DFT results

The reaction O-GaMe2* + H → O-GaMe(CH2)* + H2 (hydrogen abstraction by a radical; following O-H* + GaMe3 → O-GaMe2* + CH4; the grafted Ga is bonded to one O and one OH of the surface) on α-cristobalite SiO2(101) with 4.9 single silanols per nm² (1.63 nm² cell) was studied in HSE06-D3(BJ)//r2SCAN+rVV10 (remark: not checked against measurements), where its activation energy Ea measured from the adsorbed state equals 0.35 eV, its saddle-point energy relative to the reactant asymptote equals 0.35 eV, its reverse barrier (from an intermediate) equals 0.41 eV and its overall barrier for reaction and desorption, taken as the largest uphill energy difference from any earlier to any later state equals 0.35 eV. Within r2SCAN+rVV10, the reaction Ru(EtCp)2 → C14H17Ru* + H* (by C-H scission; Ru(EtCp)2 = bis(ethylcyclopentadienyl)ruthenium) on model native oxide of Mo: a-MoO3, 4.1 OH nm⁻² (1.46 nm² of surface per supercell) (remark: this method missed its lab check on barriers; a lower path may exist; an electron probably moves on adsorption; its electronic state is in doubt; one patch of a glass that a learned potential made; the adsorbed molecule is an ion) is found to have an activation barrier relative to the adsorbed state of 1.54 eV. Within rev-vdW-DF2//r2SCAN+rVV10, the reaction SiH3CH3(g) → SiH2CH3* + H* (dissociative adsorption) at the two atoms of one dimer (bare Si and bare Si) on clean Si(001)-2×1, with one Sb atom in the nearest like top site that isn't bonded to the site (2.36 nm² cell) (remark: r2SCAN+rVV10 missed its lab check on barriers) is found to have an Ea from the adsorbed state of 0.32 eV, a ΔETS with reactants at infinite separation as reference of -0.16 eV and an energy barrier of the reverse step of 2.04 eV. Within HSE06-D3(BJ)//r2SCAN+rVV10, the reaction AsH3(g) → AsH2* + H* (dissociative adsorption) at the two atoms of one dimer (bare Ge and bare Ge) on clean Ge(001)-2×1 with −3.0% in-plane biaxial strain (slab model with a 2.41 nm² lateral cell) (remark: r2SCAN+rVV10 missed its lab check on barriers) is found to have an Ea from the adsorbed state of 0.88 eV, a ΔETS with reactants at infinite separation as reference of -0.13 eV and an energy barrier of the reverse step of 1.70 eV. The etch step (*Si)3SiH + HCl(g) → (*Si)3SiCl + H2(g) (HCl replacing H) on Si(111) terminated with one H per outermost Si atom (periodic surface cell, 1.15 nm² in area) was studied in ωB97M-V//r2SCAN+rVV10 (remark: r2SCAN+rVV10 missed its lab check on barriers), where its Ea from the adsorbed state equals 1.52 eV, its saddle-point energy relative to the separated reactants equals 1.40 eV, its barrier for the reverse step, starting from the adsorbed products equals 2.28 eV and its effective barrier including desorption, defined as the largest rise from any state to a later state equals 1.52 eV. The reaction Hf(MeCp)2Me(OMe) → C14H19HfO* + H* (by C-H scission; Hf(MeCp)2Me(OMe) = methoxo(methyl)bis(methylcyclopentadienyl)hafnium) on clean tungsten (110) surface (1.13 nm² of surface per supercell) was studied in rev-vdW-DF2//r2SCAN+rVV10 (remark: r2SCAN+rVV10 missed its lab check on barriers; crowded by its periodic images; the adsorbed molecule has a nearly broken bond), where its activation barrier relative to the adsorbed state equals 0.17 eV. Within HSE06-D3(BJ)//r2SCAN+rVV10, the reaction GeCl2(g) + H* → GeHCl2* (insertion in a surface bond) at a surface Ge atom next to Ge on H/Si(001)-(2×1) surface (simulation box cross-sectional area: 2.36 nm2) (remark: not checked against measurements) is found to have an activation energy Ea measured from the adsorbed state of 1.17 eV, a saddle-point energy relative to the reactant asymptote of 0.40 eV, an Ea (reverse) of 1.69 eV and an overall energy barrier (largest rise from any state to a subsequent one) of 1.17 eV. Within rev-vdW-DF2//r2SCAN+rVV10, the reaction O-H* + HfCl4 → O-HfCl3* + HCl (first ligand exchange) on hydroxylated monoclinic ZrO2(-111), with 2.3 terminal OH, 2.3 bridging OH and 2.3 H2O per nm² (1.33 nm² cell) (remark: r2SCAN+rVV10 missed its lab check on barriers; a higher saddle may lie on the way; a lower path may exist; other bonds change too) is found to have an activation energy Ea measured from the adsorbed state of 1.39 eV. Within r2SCAN+rVV10, the reaction H* + H* → H2(g) (recombinative desorption) at the two atoms of one dimer (Si-H and Sn-H) on H-passivated Si(001)-(2×1) (slab model with a 2.36 nm² lateral cell) (remark: this method missed its lab check on barriers; a higher saddle may lie on the way; the surface rearranged as it relaxed) is found to have a ΔE‡ of 1.86 eV and a ΔE‡_rev (adsorbed products) of 0.43 eV. The ligand transfer F* + SiCl4 → Cl* + SiFCl3, which hands Cl to a top Hf atom (originally bonded to 5 F and 3 O; already with 2 Cl in place of as many F; already 2.8 Å from its original site) on fluorine-terminated m-HfO2(-111) with a F surface density of 18.3 nm⁻² (periodic surface cell, 1.31 nm² in area) was studied in HSE06-D3(BJ)//r2SCAN+rVV10 (remark: r2SCAN+rVV10 missed its lab check on barriers; a higher saddle may lie on the way; the barrier may be largely the molecule's release from another site; the starting surface has a lower form; the surface is metastable, as it has a lower form), where its Ea from the adsorbed state equals 1.09 eV, its saddle-point energy relative to the separated reactants equals 0.44 eV, its barrier for the reverse step, starting from the adsorbed products equals 1.46 eV and its effective barrier including desorption, defined as the largest rise from any state to a later state equals 1.09 eV. The reaction Si-O + HF → Si-F + H-O of one molecule with one Si-O bond in Si22C22O33H66 supercell representing low-k OSG (SiCOH) with one terminal methyl per Si (via the lowest-energy TS located among the bonds studied) was studied in rev-vdW-DF2 on r2SCAN+rVV10 geometries (remark: barely checked against measurements; the glass is a bond-switching model; probably about 0.2 eV too low, to judge by coupled cluster on molecules; a higher saddle may lie on the way), where its ΔE‡ relative to the molecule's lowest minimum beside the bond equals 1.08 eV. The reaction phenol → OPh* + H* (by O-H scission, with the H going to the surface's N) on clean TiN(100) (1.16 nm² of surface per supercell) was studied in optB88-vdW//r2SCAN+rVV10 (remark: r2SCAN+rVV10 missed its lab check on barriers), where its activation barrier relative to the adsorbed state equals 0.19 eV and its ΔE‡ relative to the separated reactants equals -0.89 eV. The ligand transfer F* + GaCl3 → Cl* + GaFCl2, which hands Cl to a top Ga atom (originally bonded to 3 F and 2 O) on fluorinated β-Ga2O3(010), with 11.6 F per nm² (1.37 nm² cell) was studied in RPBE//r2SCAN+rVV10 (remark: r2SCAN+rVV10 missed its lab check on barriers; a higher saddle may lie on the way; a lower path may exist; the surface is metastable, as it has a lower form), where its Ea from the adsorbed state equals 0.81 eV, its saddle-point energy relative to the separated reactants equals 0.34 eV and its barrier for the reverse step, starting from the adsorbed products equals 0.47 eV. The reaction SiHCl3(g) → SiHCl2* + Cl* (dissociative adsorption) at the two atoms of one dimer (bare Si and bare Si) on hydrogen-covered Si(001)-(2×1) surface, apart from the reaction site, with one arsenic atom in the nearest equivalent top-layer site that has no bond to the reaction site (no As–H bond, A = 2.36 nm²) was studied in HSE06-D3(BJ)//r2SCAN+rVV10 (remark: r2SCAN+rVV10 missed its lab check on barriers), where its Ea from the adsorbed state equals 0.14 eV, its ΔETS with reactants at infinite separation as reference equals -0.40 eV, its energy barrier of the reverse step equals 2.26 eV and its overall energy barrier (largest rise from any state to a later one) equals 0.14 eV. The etch step *NbBr2 + *Br → NbBr3(g) (the Nb is an adatom, and takes Br from the terrace) on (110) surface of niobium carrying 3.3 Br per nm² on the terrace (periodic surface cell, 1.23 nm² in area) was studied in RPBE//r2SCAN+rVV10 (remark: not checked against measurements), where its kinetic barrier equals 0.40 eV and its barrier for the reverse step, starting from the adsorbed products equals 0.18 eV. Within HSE06-D3(BJ)//r2SCAN+rVV10, the reaction HfCpCl3 → Hf(C5H5)Cl2* + Cl* (with one of the surface's OH pulled off it and onto the Hf in the product's settled form; HfCpCl3 = trichloro(cyclopentadienyl)hafnium) on amorphous Al2O3 film surface with an areal OH density of 7.2/nm² (1.11 nm² of surface per supercell) (remark: r2SCAN+rVV10 missed its lab check on barriers; includes a surface proton's move; one patch of a glass that a learned potential made; other bonds change too; the saddle may be that of another motion; the slab has a lower form) is found to have an activation barrier relative to the adsorbed state of 0.95 eV.